| Formula | Space group | Method | Remark | DOS within ~0.4 eV of EF [states/eV per atom] |
|---|---|---|---|---|
| NbNi₉Ga₂ | P4/mmm | DFT (PBEsol) | doubtful | 0.536 |
| GaB₅N₄P₂ | Amm2 | DFT (LDA) | - | 0.155 |